Relaxed structures from a DFT study of these cases:
- a Ga vacancy with added H near the interface of Si3N4 on the polar faces of Al0.25Ga0.75N
- a Ga vacancy near the interface of Si3N4 on the polar faces of Al0.25Ga0.75N

They can include metastable forms and reference structures, such as a clean host or a free molecule. Learned potentials proposed many of the starting structures, and made any amorphous part.

A periodic cell (Al20Ga54H22N146Si50, charge -2), relaxed in r2SCAN:
292
Lattice="11.4786 0 0 -0.4415 11.4701 0 -0.3003 -0.2072 23.7841" pbc="T T T"
H 7.271 10.327 0.008
N 10.198 1.198 0.466
N 0.043 6.629 0.532
N 9.173 4.407 0.673
N 6.989 1.977 0.764
N 3.832 2.712 0.832
N 0.751 3.519 0.832
N 6.091 5.022 0.765
N 2.126 8.897 0.828
N 10.563 9.68 0.807
N 4.303 11.078 0.772
N 1.636 0.414 0.914
N 3.104 5.801 0.914
N 8.304 7.369 0.907
N 5.24 8.039 0.897
N 7.468 10.424 0.993
Ga 8.736 2.496 1.257
Ga 10.141 7.86 1.338
Al 9.251 10.963 1.319
Ga 6.538 0.278 1.434
Ga 3.352 0.89 1.446
Al 0.409 1.673 1.357
Ga 5.691 3.182 1.409
Ga 10.951 4.868 1.404
Ga 1.797 7.046 1.376
Al 0.84 10.189 1.412
Ga 2.583 4.101 1.462
Ga 7.837 5.572 1.45
Al 4.76 6.267 1.451
Ga 6.985 8.632 1.536
Ga 3.9 9.328 1.499
N 8.789 2.513 3.248
N 9.229 10.935 3.221
N 0.361 1.751 3.259
N 10.965 4.84 3.304
N 10.105 7.84 3.279
N 0.863 10.075 3.308
N 6.526 0.206 3.368
N 3.489 0.951 3.379
N 5.663 3.316 3.356
N 2.578 4.056 3.4
N 7.824 5.541 3.36
N 4.822 6.325 3.364
N 1.742 7.109 3.353
N 6.943 8.612 3.432
N 3.897 9.32 3.413
Ga 1.681 0.437 3.947
Al 3.041 5.829 3.942
Ga 10.102 1.234 3.955
Ga 7.001 2.008 3.954
Ga 3.901 2.748 4.001
Ga 0.804 3.511 3.978
Ga 9.204 4.285 3.967
Al 6.088 5.055 3.981
Ga -0.029 6.607 3.997
Ga 8.331 7.344 3.979
Al 5.216 8.079 4.02
Al 2.133 8.856 4.008
Ga 10.551 9.648 3.956
Ga 7.459 10.43 3.984
Ga 4.342 11.141 4.05
N 1.689 0.46 5.889
N 10.102 1.228 5.884
N 6.991 1.953 5.912
N 3.897 2.745 5.934
N 0.779 3.54 5.921
N 9.256 4.301 5.904
N 6.107 5.038 5.857
N 3.004 5.838 5.853
N -0.013 6.546 5.918
N 8.321 7.358 5.887
N 5.188 8.126 5.89
N 2.166 8.841 5.888
N 10.537 9.646 5.877
N 7.416 10.449 5.909
N 4.364 11.126 5.991
Ga 8.777 2.489 6.538
Ga 5.673 3.256 6.547
Ga 2.57 4.048 6.535
Al 10.99 4.809 6.538
Ga 7.879 5.568 6.514
Ga 4.778 6.321 6.527
Al 1.719 7.099 6.499
Ga 6.982 8.643 6.514
Al 3.881 9.357 6.543
Al 6.552 0.2 6.554
Ga 3.437 0.955 6.589
Ga 0.383 1.726 6.575
Ga 10.113 7.873 6.575
Ga 0.812 10.135 6.642
Ga 9.224 10.899 6.616
N 6.505 0.216 8.45
N 11.016 4.759 8.428
N 7.801 5.54 8.439
N 1.736 7.091 8.385
N 10.067 7.739 8.416
N 3.951 9.312 8.426
N 3.435 1.038 8.546
N 0.427 1.697 8.543
N 8.76 2.532 8.472
N 5.633 3.286 8.501
N 2.62 4.012 8.494
N 4.829 6.313 8.483
N 6.948 8.621 8.451
N 0.998 10.236 8.502
N 9.128 10.994 8.473
Ga 9.207 4.333 9.016
Al 6.109 5.032 9.049
Ga -0.057 6.63 9.006
Ga 8.351 7.373 8.995
Al 5.24 8.091 9.028
Ga 4.291 11.129 9.048
Ga 10.088 1.188 9.098
Ga 6.994 1.988 9.081
Al 3.908 2.769 9.104
Ga 0.843 3.502 9.126
Ga 3.015 5.827 9.086
Ga 2.119 8.885 9.099
Ga 7.474 10.412 9.066
Al 1.717 0.423 9.159
H 10.654 9.972 10.371
N 6.135 5.014 10.948
N 8.347 7.396 10.926
N 5.222 8.089 10.925
N 3.915 2.785 11.019
N 9.2 4.33 10.955
N 2.971 5.85 11.045
N -0.005 6.655 10.952
N 4.261 11.055 11.012
N 1.714 0.477 11.141
N 10.078 1.314 11.068
N 7.044 1.984 11.07
N 0.825 3.504 11.143
N 2.189 8.814 11.102
N 7.435 10.416 11.055
N 10.581 9.809 11.393
Ga 10.974 4.884 11.506
Ga 4.789 6.281 11.55
Ga 6.472 0.163 11.57
Al 8.794 2.594 11.564
Ga 5.691 3.247 11.627
Ga 7.872 5.639 11.566
Ga 10.108 7.919 11.551
Ga 6.994 8.607 11.555
Al 3.936 9.267 11.592
Ga 3.508 0.989 11.671
Al 0.354 1.721 11.659
Al 1.674 7.085 11.668
Ga 2.601 4.073 11.775
Ga 9.101 11.071 11.775
Ga 1.001 10.141 11.903
H 0.224 1.542 13.245
H 3.937 1.203 13.326
N 6.083 -0.037 13.405
N 8.931 2.954 13.385
N 10.793 5.208 13.451
N 8.071 5.78 13.497
N 5 6.118 13.458
N 9.994 7.823 13.478
N 6.979 8.29 13.456
N 1.398 7.16 13.556
N 4.062 8.693 13.566
N 5.572 3.167 13.714
N 2.947 4.275 13.661
N 8.999 0.015 13.818
N 1.602 9.845 13.846
H -0.016 4.542 13.86
Si 9.144 4.574 13.921
H 4.271 9.633 13.942
H 6.541 3.395 13.959
Si 8.401 7.424 13.989
Si 5.492 7.623 14.038
Si -0.217 6.851 14.099
Si 4.555 4.659 14.2
H 0.43 2.658 14.282
Si 2.393 8.345 14.317
Si 5.501 1.316 14.361
H 9.299 10.986 14.355
Si 6.93 11.2 14.483
Si 8.795 1.734 14.562
N 0.544 3.382 15.009
N 7.202 1.395 15.113
Si 2.165 3.896 15.116
Si 0.895 10.606 15.123
N 1.509 0.81 15.383
N 10.665 10.645 15.54
N 9.195 4.331 15.596
N 3.358 2.731 15.71
N 8.467 7.868 15.708
N 4.625 0.439 15.765
N 10.065 1.84 15.773
N 5.687 7.654 15.758
N 6.577 10.183 15.79
N 4.703 4.832 15.941
N -0.385 6.799 15.865
Si 10.602 3.459 16.018
N 2.804 8.045 16.017
Si -0.124 0.813 16.127
Si 3.009 1.171 16.148
H 9.046 5.132 16.194
N 1.945 5.249 16.25
Si 7.033 8.595 16.284
Si 9.804 7.591 16.741
Si 4.533 3.339 16.827
Si 4.371 7.927 16.75
N 1.282 10.032 16.769
Si 5.253 10.864 16.768
H 6.39 2.036 16.886
Si 3.442 5.391 17.049
Si 0.493 5.754 16.996
Si -0.371 10.206 17.159
N 4.244 9.571 17.399
N 11.061 4.21 17.463
Si 2.507 9.162 17.453
N 5.689 2.354 17.565
H 6.807 6.049 17.685
N 2.584 1.351 17.797
N 10.298 8.919 17.797
N -0.159 0.323 17.862
N 9.395 6.441 17.938
N 6.852 0.121 18.028
N 4.054 6.696 17.953
N 7.084 8.768 18.004
N 3.493 4.001 18.052
H 2.017 0.62 18.198
N 0.603 6.745 18.441
H 8.751 2.136 18.478
Si 7.924 5.995 18.641
Si 7.367 10.36 18.73
Si 2.664 2.735 18.791
Si 10.055 3.887 18.9
Si 5.917 1.279 18.997
N 9.631 2.207 18.984
N 8.347 4.431 19.188
Si 10.563 6.512 19.221
N 2.104 8.845 19.193
Si 10.353 0.687 19.28
N 8.972 10.671 19.365
Si 10.106 9.296 19.498
Si 6.498 8.127 19.567
Si 4.27 6.277 19.672
N 4.973 -0.055 19.805
N 1.284 3.027 19.816
Si 1.6 7.265 19.794
N 10.92 4.977 19.928
N 3.794 2.311 19.988
N 5.42 4.905 20.014
N 2.56 5.857 20.128
N 7.495 6.863 20.096
N 4.891 7.924 20.124
N 6.391 2.482 20.218
N 9.899 7.77 20.17
N 6.633 9.757 20.169
Si 7.105 4.048 20.29
N 2.137 0.318 20.366
Si 1.715 10.062 20.436
Si 1.114 4.651 20.467
N -0.032 9.889 20.454
Si 3.77 0.747 20.65
Si 4.888 3.374 20.609
Si 4.778 9.743 20.654
Si 1.122 1.597 20.908
N 10.982 0.935 20.997
H -0.391 10.705 20.966
Si 8.692 7.371 21.32
N 0.702 7.366 21.414
H 0.162 8.23 21.374
N 3.136 9.879 21.526
Si 7.257 10.097 21.768
N 8.362 0.285 22.012
N 7.347 4.319 22.028
N 0.767 4.828 22.177
N 9.543 6.028 22.209
N 8.203 8.749 22.162
N 4.071 0.943 22.326
N 4.508 3.647 22.266
N 5.526 10.152 22.254
H 7.566 0.819 22.382
Si 9.804 1.256 22.386
N 1.668 2.301 22.388
N 10.107 3.036 22.372
H 5.476 6.134 22.389
Si -0.165 6.242 22.508
Si 8.956 4.402 22.69
Si 5.765 4.746 22.803
Si 4.047 10.83 22.814
Si 3.422 2.412 22.901
Si 0.369 3.349 22.899
H 1.903 8.67 23.592
H 10.211 9.451 23.568
H 7.947 7.312 23.681
H 4.963 7.887 23.661

A periodic cell (Al20Ga54H22N146Si50, charge -2), relaxed in r2SCAN:
292
Lattice="11.4786 0 0 -0.4415 11.4701 0 -0.3003 -0.2072 23.7841" pbc="T T T"
H 7.252 10.331 0.008
N 10.197 1.201 0.468
N 0.042 6.63 0.536
N 9.172 4.409 0.675
N 6.987 1.982 0.766
N 3.83 2.715 0.835
N 0.749 3.521 0.835
N 6.088 5.026 0.767
N 2.123 8.899 0.829
N 10.561 9.682 0.805
N 4.301 11.08 0.775
N 1.635 0.416 0.923
N 3.102 5.804 0.921
N 8.3 7.37 0.906
N 5.237 8.041 0.896
N 7.463 10.426 0.99
Ga 8.734 2.5 1.252
Ga 10.137 7.859 1.33
Al 9.246 10.967 1.309
Ga 6.535 0.283 1.43
Ga 3.353 0.893 1.443
Al 0.406 1.676 1.355
Ga 5.689 3.187 1.406
Ga 10.949 4.87 1.403
Ga 7.834 5.573 1.448
Ga 1.795 7.048 1.373
Al 0.837 10.189 1.409
Ga 2.579 4.102 1.462
Al 4.759 6.269 1.451
Ga 6.981 8.634 1.531
Ga 3.899 9.331 1.496
N 8.786 2.518 3.244
N 9.223 10.94 3.214
N 0.361 1.755 3.259
N 10.962 4.843 3.303
N 10.101 7.84 3.275
N 0.86 10.077 3.311
N 6.522 0.212 3.364
N 3.487 0.956 3.38
N 5.66 3.321 3.356
N 2.575 4.06 3.401
N 7.821 5.544 3.358
N 4.82 6.329 3.365
N 1.74 7.113 3.355
N 6.939 8.615 3.427
N 3.895 9.322 3.413
Ga 1.68 0.445 3.932
Ga 10.097 1.242 3.945
Al 3.04 5.831 3.94
Ga 10.539 9.649 3.937
Ga 6.998 2.013 3.95
Ga 3.9 2.754 3.999
Ga 0.801 3.517 3.976
Ga 9.2 4.289 3.965
Al 6.086 5.058 3.982
Ga -0.033 6.609 3.992
Ga 8.325 7.346 3.973
Al 5.215 8.081 4.019
Al 2.134 8.856 3.997
Ga 7.452 10.433 3.973
Ga 4.343 11.146 4.044
N 1.691 0.459 5.889
N 10.1 1.238 5.872
N 6.988 1.958 5.907
N 3.894 2.75 5.934
N 0.776 3.543 5.92
N 9.252 4.308 5.901
N 6.103 5.043 5.859
N 3 5.845 5.853
N -0.015 6.549 5.912
N 8.316 7.362 5.881
N 5.184 8.131 5.89
N 2.162 8.852 5.889
N 10.527 9.649 5.864
N 7.409 10.452 5.898
N 4.364 11.13 5.986
Ga 8.772 2.499 6.536
Ga 2.566 4.053 6.537
Al 10.985 4.812 6.539
Ga 7.876 5.574 6.52
Ga 4.775 6.324 6.532
Al 1.713 7.097 6.501
Ga 6.981 8.648 6.516
Al 3.888 9.365 6.536
Ga 0.807 10.137 6.537
Al 6.553 0.208 6.552
Ga 3.447 0.962 6.579
Ga 0.376 1.735 6.572
Ga 5.672 3.261 6.55
Ga 10.103 7.865 6.562
Ga 9.206 10.917 6.594
N 6.507 0.222 8.444
N 11.008 4.767 8.426
N 7.802 5.556 8.442
N 1.727 7.096 8.386
N 10.08 7.771 8.404
N 6.94 8.631 8.448
N 3.914 9.332 8.424
N 9.138 11.005 8.447
N 3.41 1.005 8.537
N 0.422 1.702 8.532
N 8.753 2.541 8.464
N 5.623 3.287 8.501
N 2.614 4.01 8.492
N 4.822 6.323 8.486
N 0.906 10.208 8.497
H -0.034 9.92 8.812
Ga 9.198 4.337 9.03
Ga -0.073 6.632 9.027
Ga 8.362 7.394 9.012
Al 5.233 8.103 9.038
Ga 10.076 1.201 9.102
Ga 6.992 1.995 9.091
Al 3.897 2.76 9.11
Ga 0.833 3.514 9.137
Al 6.106 5.04 9.057
Ga 3.013 5.822 9.098
Ga 2.15 8.844 9.137
Ga 7.487 10.418 9.071
Ga 4.31 11.139 9.075
Al 1.704 0.47 9.197
N 8.359 7.408 10.935
N 5.217 8.103 10.929
N 3.911 2.783 11.014
N 9.196 4.329 10.962
N 6.133 5.021 10.951
N 2.967 5.858 11.049
N -0.012 6.667 10.96
N 7.448 10.425 11.047
N 4.273 11.062 11.022
N 1.716 0.491 11.123
N 10.08 1.328 11.055
N 7.043 1.991 11.071
N 0.821 3.515 11.138
N 2.185 8.827 11.103
Ga 10.967 4.899 11.517
N 10.604 9.817 11.501
Ga 6.495 0.167 11.591
Al 8.796 2.586 11.582
Ga 5.685 3.25 11.627
Ga 7.878 5.65 11.575
Ga 4.788 6.289 11.556
Ga 10.127 8 11.579
Ga 7.006 8.618 11.563
Al 3.931 9.28 11.617
Ga 3.501 0.987 11.706
Al 0.352 1.726 11.659
Al 1.663 7.094 11.683
Ga 9.2 11.011 11.676
Ga 2.598 4.074 11.78
Ga 0.92 10.143 11.903
H 0.242 1.568 13.244
H 3.854 1.182 13.317
N 6.082 -0.011 13.422
N 8.927 2.946 13.4
N 10.795 5.189 13.459
N 8.054 5.761 13.507
N 4.995 6.116 13.462
N 9.985 7.773 13.508
N 6.981 8.28 13.461
N 1.397 7.16 13.567
N 4.067 8.69 13.575
N 5.567 3.162 13.719
N 2.945 4.273 13.667
N 8.98 0.04 13.851
H -0.019 4.515 13.859
Si 9.14 4.565 13.931
N 1.639 9.85 13.868
H 6.538 3.398 13.952
Si 8.398 7.404 14.002
Si 5.494 7.62 14.044
H 4.27 9.628 13.959
Si -0.218 6.834 14.113
Si 4.552 4.658 14.206
H 0.436 2.654 14.298
Si 2.393 8.348 14.331
H 9.296 10.984 14.324
Si 5.54 1.333 14.405
Si 6.936 11.206 14.501
Si 8.802 1.722 14.579
N 0.549 3.378 15.026
N 7.2 1.407 15.15
Si 2.167 3.894 15.125
Si 0.905 10.601 15.13
N 1.51 0.808 15.393
N 9.201 4.331 15.608
N 10.675 10.638 15.551
N 3.364 2.732 15.718
N 8.461 7.856 15.724
N 4.63 0.447 15.779
N 10.069 1.84 15.792
N 5.687 7.651 15.766
N 6.572 10.18 15.799
N 4.705 4.832 15.948
N -0.379 6.789 15.882
Si 10.606 3.458 16.031
N 2.806 8.037 16.033
Si -0.122 0.806 16.132
Si 3.01 1.171 16.153
H 9.053 5.135 16.202
N 1.948 5.246 16.262
Si 7.033 8.592 16.291
Si 9.806 7.586 16.747
Si 4.536 3.34 16.837
Si 4.373 7.925 16.759
N 1.29 10.036 16.787
Si 5.253 10.862 16.776
H 6.397 2.042 16.9
Si 0.497 5.75 17.009
Si 3.446 5.392 17.056
Si -0.364 10.203 17.166
N 4.247 9.569 17.41
N 11.065 4.208 17.478
Si 2.511 9.16 17.463
N 5.693 2.358 17.579
H 6.808 6.047 17.695
N 2.586 1.352 17.804
N 10.303 8.915 17.805
N -0.156 0.319 17.873
N 6.854 0.12 18.038
N 9.397 6.44 17.95
N 4.061 6.694 17.964
N 7.083 8.766 18.013
N 3.497 4.003 18.062
H 2.006 0.625 18.196
H 8.762 2.134 18.466
N 0.607 6.74 18.456
Si 7.927 5.995 18.649
Si 7.368 10.358 18.736
Si 2.664 2.736 18.795
Si 10.056 3.886 18.91
Si 5.922 1.278 19.004
N 9.629 2.205 18.995
N 8.348 4.43 19.198
Si 10.565 6.511 19.229
N 2.109 8.841 19.206
Si 10.354 0.684 19.283
N 8.973 10.668 19.374
Si 10.109 9.295 19.502
Si 6.498 8.126 19.573
Si 4.272 6.277 19.68
N 4.975 -0.055 19.814
N 1.284 3.027 19.823
Si 1.604 7.264 19.805
N 10.919 4.976 19.941
N 3.79 2.313 19.999
N 5.423 4.905 20.025
N 2.563 5.856 20.141
N 7.496 6.863 20.105
N 4.893 7.923 20.135
N 6.39 2.48 20.23
N 9.902 7.77 20.18
N 6.633 9.755 20.176
Si 7.104 4.047 20.295
N 2.138 0.316 20.374
Si 1.716 10.061 20.442
Si 1.115 4.652 20.472
N -0.03 9.887 20.463
Si 4.888 3.373 20.615
Si 3.77 0.748 20.654
Si 4.78 9.742 20.659
Si 1.122 1.597 20.911
N 10.983 0.935 21.003
H -0.389 10.703 20.975
Si 8.693 7.374 21.325
N 0.705 7.368 21.427
H 0.165 8.232 21.384
N 3.137 9.878 21.536
Si 7.259 10.097 21.772
N 8.363 0.287 22.016
N 7.346 4.32 22.034
N 0.769 4.829 22.185
N 9.543 6.03 22.218
N 8.205 8.75 22.172
N 4.07 0.944 22.333
N 4.507 3.649 22.272
N 5.529 10.154 22.262
H 7.564 0.824 22.375
Si 9.804 1.258 22.382
N 1.666 2.299 22.394
N 10.106 3.038 22.376
H 5.476 6.139 22.394
Si -0.165 6.242 22.509
Si 8.955 4.405 22.691
Si 5.764 4.749 22.802
Si 4.047 10.831 22.815
Si 3.421 2.415 22.901
Si 0.368 3.35 22.9
H 1.901 8.672 23.593
H 10.21 9.451 23.566
H 7.943 7.316 23.679
H 4.958 7.888 23.66

A periodic cell (Al20Ga54H22N146Si50, charge -1, net moment 1 μB), relaxed in r2SCAN:
292
Lattice="11.4786 0 0 -0.4415 11.4701 0 -0.3003 -0.2072 23.7841" pbc="T T T"
H 7.264 10.331 0.011
N 10.196 1.199 0.468
N 0.042 6.629 0.533
N 9.173 4.407 0.674
N 6.988 1.979 0.771
N 3.831 2.714 0.833
N 0.75 3.521 0.833
N 6.088 5.024 0.765
N 2.124 8.897 0.827
N 10.561 9.68 0.807
N 4.302 11.079 0.773
N 1.635 0.416 0.921
N 3.101 5.803 0.923
N 8.301 7.368 0.907
N 5.237 8.04 0.897
N 7.465 10.425 0.995
Ga 8.736 2.498 1.247
Ga 10.138 7.858 1.328
Al 9.248 10.965 1.31
Ga 6.534 0.28 1.428
Ga 3.353 0.891 1.441
Al 0.407 1.676 1.351
Ga 5.688 3.185 1.402
Ga 10.95 4.869 1.4
Ga 7.834 5.571 1.445
Al 4.759 6.268 1.447
Ga 1.794 7.048 1.371
Al 0.839 10.188 1.405
Ga 2.579 4.1 1.458
Ga 6.981 8.631 1.529
Ga 3.897 9.329 1.494
N 8.787 2.514 3.247
N 9.226 10.935 3.221
N 0.36 1.753 3.259
N 10.963 4.841 3.304
N 10.101 7.839 3.277
N 0.862 10.076 3.307
N 6.522 0.207 3.368
N 3.487 0.952 3.379
N 5.661 3.317 3.355
N 2.575 4.057 3.4
N 7.822 5.541 3.359
N 4.821 6.326 3.364
N 1.738 7.111 3.356
N 6.94 8.611 3.43
N 3.894 9.321 3.413
Ga 1.681 0.439 3.934
Ga 10.101 1.24 3.936
Ga 6.997 2.011 3.941
Al 3.038 5.83 3.933
Ga 10.553 9.644 3.933
Ga 3.899 2.75 3.994
Ga 0.803 3.515 3.971
Ga 9.202 4.286 3.957
Al 6.085 5.055 3.975
Ga -0.032 6.608 3.989
Ga 8.327 7.343 3.968
Al 5.212 8.078 4.013
Al 2.131 8.857 4.002
Ga 7.451 10.429 3.961
Ga 4.339 11.141 4.042
N 1.689 0.461 5.885
N 10.102 1.228 5.88
N 6.991 1.953 5.908
N 3.895 2.748 5.931
N 0.776 3.543 5.92
N 9.254 4.299 5.902
N 6.104 5.038 5.855
N 2.998 5.842 5.85
N -0.021 6.551 5.919
N 8.318 7.356 5.883
N 5.185 8.128 5.888
N 2.161 8.847 5.888
N 10.539 9.644 5.869
N 7.415 10.447 5.903
N 4.365 11.127 5.99
Al 6.549 0.203 6.537
Ga 8.771 2.494 6.519
Ga 5.67 3.257 6.538
Ga 2.57 4.052 6.528
Al 10.988 4.811 6.531
Ga 7.874 5.563 6.503
Ga 4.773 6.319 6.52
Al 1.716 7.102 6.496
Ga 6.976 8.636 6.502
Al 3.879 9.36 6.537
Ga 9.224 10.896 6.513
Ga 3.441 0.959 6.579
Ga 0.391 1.732 6.564
Ga 10.105 7.867 6.554
Ga 0.82 10.142 6.627
N 6.531 0.208 8.443
N 11.009 4.776 8.425
N 7.805 5.527 8.432
N 1.727 7.1 8.384
N 10.047 7.771 8.409
N 6.939 8.61 8.447
N 3.937 9.316 8.424
N 9.066 11.049 8.411
N 3.443 1.031 8.54
N 0.436 1.706 8.539
N 8.769 2.501 8.463
N 5.639 3.279 8.496
N 2.621 4.014 8.49
N 4.825 6.309 8.479
N 0.962 10.246 8.502
Ga 9.21 4.326 9.018
Al 6.105 5.027 9.049
Ga -0.063 6.648 9.01
Ga 8.336 7.355 8.999
Al 5.222 8.084 9.028
Ga 10.126 1.239 9.124
Ga 6.99 1.99 9.088
Al 3.908 2.768 9.105
Ga 0.85 3.521 9.13
Ga 3.01 5.83 9.087
Ga 2.104 8.892 9.106
Ga 7.417 10.374 9.093
Ga 4.292 11.125 9.054
Al 1.727 0.43 9.168
H 10.687 9.973 10.402
N 6.134 5.01 10.947
N -0.009 6.659 10.949
N 8.347 7.391 10.924
N 5.22 8.088 10.921
N 3.916 2.784 11.014
N 9.201 4.323 10.95
N 2.968 5.853 11.043
N 4.268 11.054 11.009
N 1.716 0.475 11.137
N 10.081 1.304 11.068
N 7.048 1.982 11.068
N 0.825 3.505 11.141
N 2.186 8.819 11.101
N 7.445 10.411 11.056
N 10.583 9.81 11.417
Ga 10.974 4.885 11.511
Ga 6.473 0.164 11.58
Al 8.794 2.592 11.572
Ga 5.688 3.244 11.633
Ga 7.87 5.632 11.573
Ga 4.787 6.277 11.554
Ga 10.105 7.914 11.569
Ga 6.991 8.595 11.564
Al 3.936 9.266 11.598
Ga 3.509 0.99 11.69
Al 0.365 1.72 11.668
Al 1.672 7.088 11.672
Ga 2.604 4.073 11.78
Ga 9.104 11.069 11.817
Ga 1.01 10.144 11.929
H 0.22 1.529 13.247
H 3.897 1.183 13.312
N 6.092 -0.026 13.41
N 8.938 2.95 13.385
N 10.795 5.206 13.45
N 8.074 5.775 13.497
N 5.004 6.114 13.457
N 9.993 7.819 13.484
N 6.981 8.286 13.457
N 1.396 7.162 13.554
N 4.064 8.691 13.564
N 5.576 3.159 13.718
N 2.95 4.276 13.661
N 9.011 0.008 13.82
N 1.607 9.845 13.849
H -0.013 4.54 13.862
Si 9.149 4.572 13.926
H 4.27 9.629 13.948
H 6.545 3.395 13.958
Si 8.4 7.419 13.998
Si 5.492 7.62 14.043
Si -0.216 6.849 14.107
Si 4.556 4.658 14.206
H 0.435 2.655 14.29
Si 2.395 8.342 14.323
Si 5.531 1.323 14.388
H 9.311 10.983 14.369
Si 6.94 11.195 14.49
Si 8.808 1.736 14.57
N 0.547 3.386 15.009
N 7.22 1.392 15.123
Si 2.169 3.897 15.119
Si 0.898 10.607 15.128
N 1.514 0.81 15.383
N 10.668 10.646 15.539
N 9.198 4.325 15.598
N 3.365 2.733 15.708
N 8.466 7.863 15.712
N 4.636 0.445 15.765
N 10.075 1.839 15.773
N 5.688 7.654 15.759
N 6.583 10.181 15.793
N 4.706 4.833 15.943
N -0.384 6.796 15.868
Si 10.608 3.459 16.024
N 2.806 8.044 16.018
Si -0.116 0.812 16.134
Si 3.015 1.174 16.148
H 9.04 5.122 16.201
N 1.948 5.251 16.25
Si 7.035 8.591 16.292
Si 9.804 7.588 16.747
Si 4.536 3.341 16.833
Si 4.372 7.927 16.754
N 1.282 10.028 16.768
Si 5.259 10.864 16.774
H 6.402 2.045 16.901
Si 0.496 5.754 17.001
Si 3.443 5.392 17.052
Si -0.371 10.204 17.161
N 4.244 9.573 17.397
N 11.066 4.21 17.467
Si 2.508 9.163 17.458
N 5.691 2.357 17.572
H 6.809 6.047 17.689
N 2.589 1.351 17.796
N 10.297 8.918 17.798
N -0.155 0.321 17.864
N 9.396 6.437 17.941
N 6.852 0.121 18.031
N 4.056 6.697 17.955
N 7.083 8.767 18.008
N 3.493 4.002 18.053
H 2.026 0.617 18.199
N 0.604 6.746 18.442
H 8.745 2.138 18.495
Si 7.925 5.993 18.645
Si 7.368 10.359 18.734
Si 2.666 2.734 18.793
Si 10.057 3.886 18.905
Si 5.916 1.278 19.004
N 9.634 2.206 18.984
N 8.35 4.429 19.192
Si 10.565 6.511 19.224
N 2.106 8.845 19.195
Si 10.355 0.686 19.282
N 8.974 10.671 19.365
Si 10.107 9.295 19.5
Si 6.499 8.126 19.572
Si 4.272 6.277 19.676
N 4.975 -0.058 19.808
N 1.288 3.026 19.818
Si 1.602 7.265 19.797
N 10.924 4.977 19.931
N 3.799 2.308 19.987
N 5.422 4.904 20.017
N 2.562 5.857 20.13
N 7.496 6.862 20.1
N 4.891 7.923 20.127
N 6.394 2.48 20.224
N 9.899 7.769 20.172
N 6.635 9.755 20.172
Si 7.106 4.047 20.293
N 2.138 0.318 20.366
Si 1.716 10.062 20.438
Si 1.118 4.651 20.468
N -0.031 9.888 20.455
Si 4.889 3.372 20.611
Si 3.771 0.745 20.651
Si 4.779 9.74 20.657
Si 1.123 1.596 20.908
N 10.983 0.935 20.998
H -0.39 10.704 20.968
Si 8.693 7.372 21.322
N 0.704 7.367 21.416
H 0.163 8.231 21.375
N 3.136 9.878 21.53
Si 7.258 10.095 21.771
N 8.363 0.285 22.012
N 7.346 4.32 22.031
N 0.77 4.828 22.18
N 9.544 6.028 22.212
N 8.205 8.748 22.168
N 4.07 0.943 22.329
N 4.506 3.648 22.267
N 5.528 10.151 22.259
H 7.563 0.823 22.366
Si 9.804 1.256 22.38
N 1.667 2.299 22.39
N 10.106 3.036 22.373
H 5.474 6.138 22.391
Si -0.164 6.241 22.505
Si 8.956 4.403 22.688
Si 5.763 4.748 22.8
Si 4.047 10.829 22.813
Si 3.421 2.413 22.899
Si 0.369 3.35 22.897
H 1.903 8.67 23.591
H 10.208 9.451 23.567
H 7.944 7.313 23.681
H 4.959 7.888 23.66
